Crystal; Symmetry; System; Theory; Remark; Result
amorphous InGaZnO₄ (a-InGaZnO₄); -; "O atom (bonded to 3 In; 3.42 Å from the defect) at an O vacancy (charge +2; the missing O was bonded to 2 In and 1 Ga; nearest metals Ga at 2.1 Å, In at 2.5 Å, In at 2.5 Å, Ga at 2.6 Å and Ga at 3.3 Å)"; r2SCAN; "such values missed their lab check; a learned potential made the glass"; "nuclear quadrupole coupling constant C_Q of ¹⁷O 5.01 MHz; electric-field-gradient (EFG) asymmetry η 0.67"
amorphous HfO₂ surface bearing 6.7 OH groups per nm²; -; reaction AsH3 → AsH2* + H* (with the H going to the surface's O), 1.19 nm² cell; ωB97M-V//r2SCAN+rVV10; "r2SCAN+rVV10 missed its lab check on barriers; one patch of a glass that a learned potential made; other bonds change too"; "activation energy from the adsorbed state 1.00 eV; transition-state energy relative to the separated reactants 0.41 eV"
freestanding (010)-oriented brookite (Pbca) TiO₂ film 5 cation layers thick; -; indexed on a 9.2 × 5.4 × 5.1 Å cell, bare; one-shot HSE06 on r2SCAN+rVV10 orbitals and geometries; "not checked against measurements; one-shot gaps come out too wide in this compound; the k-mesh can miss a band edge"; "average electron affinity (EA) of the top and bottom surfaces 3.59 eV; theoretical electronic band gap (counting any surface states) 4.7 eV"
amorphous SiO₂ surface bearing 4.1 OH groups per nm²; -; "reaction O-H* + MoO2Br2 → O-MoO2Br* + HBr at a full inhibitor layer of bis(dimethylamino)dimethylsilane (bound by SiMe2(NMe2)2 + H* → SiC4H12N* + C2H7N; 2.1 per nm²), 1.45 nm² cell"; HSE06-D3(BJ)//r2SCAN+rVV10; "not checked against measurements; one patch of a glass that a learned potential made; the slab has a lower form"; "reaction energy before product desorption, relative to the separated reactants -0.11 eV; energy of the separated products relative to the separated reactants -0.08 eV"
amorphous Ta₂O₅ with 4.7 OH groups per square nanometer; -; reaction O-H* + ZrCp(NMe2)3 → O-Zr(C5H5)(NMe2)2* + HNMe2 (first ligand exchange), 1.27 nm² cell; ωB97M-V//r2SCAN+rVV10; "r2SCAN+rVV10 missed its lab check on barriers; no saddle was found; one patch of a glass that a learned potential made; the barrier from the intact adsorbed state is unknown"; energetic span δE, max(Ej − Ei) with state j after state i, desorption included 1.07 eV
a-GaZnO (Ga:Zn = 1:5); -; Zn atom (bonded to 4 O at 1.96 to 2.00 Å), defect-free, quenched sample 1; LAK on r2SCAN geometries; "such values missed their lab check; a learned potential made the glass"; C_Q(⁶⁷Zn) 16.0 MHz
Cl-covered Si(110); -; reaction GeCl2(g) + Cl* → GeCl3* (insertion in a surface bond) at a surface Si atom, 1.25 nm² cell; transition-state theory on HSE06-D3(BJ)//r2SCAN+rVV10; "not checked against measurements; includes the strain of a crowded layer"; "log10 r (r in s⁻¹ per free site), from the gas phase at 1 Torr and 400 °C -11.2; log10 r (r in s⁻¹ per free site), from the gas phase at 1 Torr and 600 °C -8.3; log10 r (r in s⁻¹ per free site), from the gas phase at 1 Torr and 800 °C -6.5; log10 r (r in s⁻¹ per free site), from the gas phase at 1 Torr and 1000 °C -5.2; log10 of the surface reaction rate constant in s⁻¹, starting from the adsorbed state, at 400 °C -3.6; log10 of the surface reaction rate constant in s⁻¹, starting from the adsorbed state, at 600 °C -0.1"
β-Ga₂O₃; -; Ag_Ga defect, on the Ga site with 6 O neighbours at a mean 2.00 Å, net spin 1 μB at charge +1 and 2 μB at charge 0; HSE06; -; "(0/+1) donor level above the valence band 1.05 eV; (0/+1) donor level below the conduction band 3.16 eV"
AlHMe2 adsorbed on bare cubic TaN(100), distorted; -; coverage 0.65 per nm², intact; vdW-DF2; "the same calculation in r2SCAN+rVV10 missed its lab check; the thin slab distorts; counts from the monomer, though the vapour can be largely dimers; the surface is metastable, as it has a lower form"; adsorption energy, defined as E(adsorbate/surface) − E(surface) − E(free adsorbate) -2.12 eV
gas-phase dissociative ionization e⁻ + GeMe2(vinyl) → GeMe2 + C2H3⁺ + 2 e⁻; -; -; r2SCAN-D4//ωB97X-D3(BJ); "not checked against measurements; a structure keeps a stray imaginary mode"; thermochemical reaction threshold ΔE(0 K) 11.23 eV
TiN(100) (clean surface); -; "reaction IiPr → C9H15N2* + H* (by C-H scission, with the H going to the surface's N; IiPr = 1,3-diisopropylimidazol-2-ylidene), 1.16 nm² cell"; r2SCAN+rVV10; crowded by its periodic images; "dTS(H–N) of the bond formed in the reaction 1.22 angstrom; C–H separation at the saddle point for the bond that breaks 1.54 angstrom; lower bound for the imaginary normal-mode frequency of the first-order saddle point 970 1/cm"
Al(N(CH3)2)(iPr-amd) adsorbed on Al-terminated θ-CuAl2(001); -; iPr-amd: N,N'-diisopropylacetamidinate; rev-vdW-DF2; -; "net adsorbate charge (Bader partitioning of the electron density) -0.18 e; ΔWF on adsorption, 1.83 nm² per adsorbate -0.92 eV; highest-frequency harmonic mode of the adsorbate 3076 1/cm"
reaction cyclo[CH(SiCl)CHCHCHCH]* → cyclo[CH(Si)CHCHCHCH]* + Cl* on Ni/Si-terminated NiSi(010) (axes b < a < c); -; -; harmonic transition-state theory on optB88-vdW//rev-vdW-DF2; "the same calculation in rev-vdW-DF2 missed its lab check on barriers; a lower minimum than the products' lies just after the saddle"; log10 of the reverse reaction rate per site in s⁻¹ at unit coverages and 300 °C 12.5
a-GaZnO (Ga:Zn = 5:1); -; "Zn atom (bonded to 4 O; 2.84 Å from the defect) at interstitial H (charge +1; as a hydroxyl; nearest metals Zn at 2.4 Å, Ga at 2.6 Å, Ga at 2.6 Å, Zn at 2.8 Å and Zn at 2.8 Å)"; LAK on r2SCAN geometries; "such values missed their lab check; a learned potential made the glass"; C_Q(⁶⁷Zn) 18.1 MHz
wurtzite Al0.75Sc0.25N with Ga on 16.7% of the cation sites; -; (0001) film at +1% biaxial strain, one quasi-random Al28Sc12Ga8N48 cell, single domain; r2SCAN; the same calculation in r2SCAN+rVV10 missed its lab check; out-of-plane d33,f of a substrate-clamped film 9.36 pm/V
the Si vacancy on Si-terminated fluorite CoSi2(311); -; ideal cut, lowest-energy termination; r2SCAN; "not checked against measurements; the vibrations may not be converged with the k-points; this ideal face wouldn't be stable in equilibrium"; hop-rate prefactor along [01̄1] (Vineyard, harmonic approximation) 0.54 THz
an isolated pair of neutral Mo and Cs atoms; -; lowest electronic state found; scalar-relativistic r2SCAN; -; "E_HOMO at R = 2.4 Å -2.94 eV; E_HOMO at R = 2.6 Å -2.75 eV; E_HOMO at R = 2.8 Å -2.67 eV; E_HOMO at R = 3 Å -2.64 eV"
product adduct of the vapor-phase abstraction step TiF₄ + H → TiF₃ + HF; -; doublet; ωB97X-D3(BJ); -; "r(Ti–F) of the scissile bond 2.10 angstrom; Mayer bond index of the Ti-F bond that the reaction cleaves 0.37; H–F separation for the bond created by the reaction 1.03 angstrom; H-F Mayer bond order (bond formed by the reaction) 0.68"
polar orthorhombic (Pca21) HfO2 with Al on 12.5% of the cation sites and compensating vacancies on 3.12% of the O sites, with the dopants filling adjacent cation planes in turn, normal to the polar phase's b axis; -; stress-free, Hf28Al4O62 cell, lowest unconstrained path found for polarization reversal in 32 formula units; HSE06 on r2SCAN+rVV10 geometries; not checked against measurements; ΔEsw (switching barrier) 19.0 meV per formula unit
aqueous reaction between HF and Si(OH)₃-CH₂CH₂SiH₃ (a cluster analogue of SiC or SiCO) that breaks the Si–C linkage; -; 3 further explicit waters, etchant at 1 mol/L, associative path; ωB97M-V/C-PCM//B3LYP-D4; this method missed its lab check; "Gibbs free energy barrier at 25 °C (largest rise from the reactants or any preceding minimum) 168.2 kJ/mol; log10 of the pseudo-first-order Eyring rate constant per bond in s⁻¹ at 25 °C and 1 mol/L etchant -16.7"
amorphous Si2N2O; -; one Ne atom, at one cell's lowest site, centred 2.73 Å from the nearest atom of the undisturbed glass, closest contact Ne to N 2.76 Å; r2SCAN+rVV10; "not checked against measurements; a learned potential made the glass"; "binding energy of the dissolved species in the host (free gas as zero, negative if bound) -0.09 eV; zero-point vibrational energy (ZPVE) correction to the solution energy 0.02 eV"
rs-GaN with 4.17 cation% Mg and 4.17 cation% Zr; -; stress-free, one quasi-random Ga44Mg2Zr2N48 cell; LDA; the same calculation in r2SCAN+rVV10 missed its lab check; relative energy (wurtzite phase = 0) 739.5 meV per formula unit
ZrSi₂; Cmcm; hydrogen diffusing interstitially, no tunneling, in the fastest direction, along [100]; RPBE + harmonic transition-state theory on rescaled r2SCAN geometries and vibrations; "not checked against measurements; most of the impurity would be trapped at vacancies, so a measured diffusivity would be lower"; "log10 of the diffusion coefficient in m²/s at 100 °C -9.7; log10 of the diffusion coefficient in m²/s at 400 °C -8.1; log10 of the diffusion coefficient in m²/s at 800 °C -7.3; effective activation energy of diffusivity, −kB d(ln D)/d(1/T), at 400 °C 0.27 eV; log₁₀ of the diffusivity prefactor in m²/s at 400 °C -6.0"
ordered Hf₀.₅Zr₀.₅O₂; Pc; Hᵢ defect, polar orthorhombic phase, Hf and Zr in alternate (001) planes, charge +1, C1 symmetry, local vibrational mode: the 2nd highest of 3, a bend or wag of H across its bond to O; r2SCAN; -; "mode kinetic energy fraction on the defect H 0.91; mode kinetic energy fraction on O at 0.97 Å from the defect's H 0.05"